Calculated properties

compound & symmetry & functional & volume [Å³ per atom] \\
\hline
Ta₄Si₂CN & P-3m1 & GGA-PBEsol & 13.4 \\
strontium yttrium scandium oxide (Sr₂Y₃ScO₈) & Pmn2₁ & SevenNet-l3i5 (machine-learned potential) & 14.4 \\